Crystal & System & Theory & Result \\
\hline
α-AlF3(11-20) & ligand transfer F* + Al(CH3)3 → CH3* + AlF(CH3)2, which hands CH3 to a top Al atom (originally bonded to 5 F), 1.39 nm² cell & r2SCAN+rVV10 & Bader charge of the reacting F atom at the transition state -0.93 e; Bader charge of the reacting C atom at the transition state -0.77 e \\
fluorinated α-Al2O3(0001), with 15.3 F per nm² & ligand transfer F* + BCl3 → Cl* + BFCl2, which hands Cl to a top Al atom (originally bonded to 3 O and 3 F), 1.37 nm² cell & r2SCAN+rVV10 & Bader charge of the reacting F atom at the transition state -0.89 e; Bader charge of the reacting B atom at the transition state 2.16 e; Bader charge of the reacting Cl atom at the transition state -0.69 e \\